PET-OMAD-S (machine-learned potential) gives ordered BaTe0.75S0.25 (Pm-3m, cubic) a ΔE_mix vs. Fm-3m BaS and Fm-3m BaTe of 58.27 meV per atom. GGA-PBE predicts that Ba4TeS3 (Pm-3m) has a ΔE_mix vs. Fm-3m BaS and Fm-3m BaTe of 70.45 meV per atom.